strontium palladium phosphide (SrPd2P4) (space group I4/mmm), (100) surface plane, 3.4 Å thick layer by GGA-PBEsol -> WF 4.9 eV
Pd2CuIn intermetallic (space group I4/mmm), (100) surface plane, 6.1 Å thick layer by r2SCAN+SOC -> WF 4.4 eV
YAg2Al intermetallic (space group Fm-3m), (110) surface plane, 9.5 Å thick layer by HISS -> WF 3.6 eV
Ca6Zn5Ga intermetallic (space group Cmmm), (010) surface plane, 7.6 Å thick layer by vdW-DF -> WF 2.1 eV
YCu2Zn (space group Pnma), (100) surface, 10.2 Å film by r2SCAN+SOC -> WF 4.2 eV
yttrium niobium boride (YNb2B6), (10-10)-oriented film, approximately 14 Å in thickness, {11-20}-oriented in the parent hexagonal frame, chromium in place of the outermost niobium by GGA-PBEsol -> WF 5.7 eV
IrRh4 intermetallic, (110)-oriented film, roughly 8 Å in thickness, a {210} face of the cubic parent, outermost rhodium substituted with platinum by r²SCAN -> WF 5.1 eV
cesium technetium bromide (Cs2TcBr6) (space group Fm-3m), (110) surface plane, 14.8 Å thick layer by HISS -> WF 6.3 eV
IrPtGe4, (110) film, about 8 Å thick, with Co for the outermost Ir by r²SCAN -> WF 4.8 eV
PdCu5 intermetallic (space group Cmmm), (100) surface plane, 7.3 Å thick layer by r2SCAN+SOC -> WF 4.7 eV
Ca2YGa6 intermetallic, (10-10)-oriented film, approximately 13 Å in thickness, {11-20}-oriented in the parent hexagonal frame, scandium in place of the outermost calcium by DFT-LDA -> WF 4.7 eV
Co4Pt3Ni intermetallic (space group Immm), (010) surface plane, 7.5 Å thick layer by r²SCAN -> WF 4.9 eV